amorphous phase of In-Ga-Zn-O with 2:1:3 cation stoichiometry, Zn atom (neighbours O at 1.94, 1.97 and 2.03 Å; H at 1.67 Å; nearest metal Zn at 2.91 Å; 1.67 Å from the defect) at interstitial H (charge -1; as H on metal; nearest metals Zn at 1.7 Å, Ga at 1.8 Å, In at 2.6 Å, Ga at 3.0 Å and Zn at 3.0 Å); HSE06 ΔSCF on r2SCAN geometries (remark: not checked against measurements; a learned potential made the glass; usually not the lowest form at this charge; without the cell's charged background, about 0.2 eV higher per unit of positive charge); Zn 2p core-level binding energy shift relative to the Zn average in the defect-free film -0.04 eV